DFT results

ScTaN2O (space group P4mm) was studied in DFT-PBEsol, where its E_form equals -1.9 eV/atom.